DFT (PBE) predicts that the (10-10) surface of LiAg (P63/mmc) (5.1 Å film) has a density of states within about 0.2 eV of the Fermi level of 0.333 states/eV per atom.

HSE06@PBE gives zinc-blende GaN (110) (11.1 Å thick) a computed band gap of 2.78 eV. When bulk GaN (zincblende, F-43m) is measured, the band gap is 3.3 eV (low temperature).

r2SCAN meta-GGA gives the (111) surface of Cs2GeCl6 (Fm-3m) (17.7 Å film) (remark: doubtful: it includes the strain energy of another functional's geometry) a surface energy of 0.09 J/m2.

HSE06 hybrid DFT predicts that an atomically thin sheet of ordered In0.5Ga0.5S (remark: doubtful) has an ionization potential of 6.70 eV.

HSE06 hybrid DFT predicts that ordered SnSe0.5Te0.5 (11-20) (R-3m) (4.3 Å thick) has an ionization potential of 5.09 eV.

DFT (PBE) predicts that Nb2WRuN3 (100) (Imm2) (10.5 Å thick) has a computed band gap of 0.00 eV.

SCAN predicts that the (001) surface of GeSiO4 (C2) (19.0 Å film) has a computed smallest direct gap of 3.619 eV.

HSE06@PBE predicts that rock-salt MgSe (110) (3.9 Å thick) has an ionization potential of 5.94 eV.